Computed values

When the (10-11) surface of ZnCoF6 [R-3] (outermost layer a half-occupied layer of Zn, subsurface F, from the bulk band edges) is calculated with DFT-HSE06, the CBM depth below vacuum is 8.0 eV.
When the (105) surface of Ba2ZnO2F2 [I4/mmm] (outermost layer a half-occupied layer of O, subsurface BaF, from the bulk band edges) is calculated with DFT-HSE06, the CBM depth below vacuum is 0.4 eV.
When the (111) surface of KNH2 (potassium amide) [P2_1/m] (outermost layer H, subsurface N, from the bulk band edges) is calculated with r²SCAN+rVV10, the CBM depth below vacuum is 0.5 eV.
When the (0001) surface of RbPbIO6 [P6_322] (outermost layer a half-occupied layer of Rb, subsurface 3 O, from the bulk band edges) is calculated with DFT-r2SCAN, the CBM depth below vacuum is 3.3 eV.
We ran DFT-r2SCAN on the (001) surface of BiCuO3 [Pnma] (outermost layer a half-occupied layer of Bi2Cu2, subsurface O, 2 O, 2 O, O, Bi2Cu2 and O, from the bulk band edges) and found that its CBM depth below vacuum is 5.3 eV.
When the (110) surface of AgAlTeS [Cc] (outermost layer S, subsurface Al, from the bulk band edges) is calculated with r²SCAN+rVV10, the CBM depth below vacuum is 3.9 eV.
When the (100) surface of TlPrMo2O8 [P4/nnc] (outermost layer 2 O, subsurface 2 O and TlPrMo2, from the bulk band edges) is calculated with DFT-r2SCAN (remark: 4f levels left out), the CBM depth below vacuum is 3.7 eV.
We ran DFT-HSE06 on the (021) surface of Cs2CoO3 [Cmce] (outermost layer Cs, subsurface O (out of CoO), Cs, O, Co (out of CoO), O and 2 O, from the bulk band edges) and found that its CBM depth below vacuum is 1.2 eV.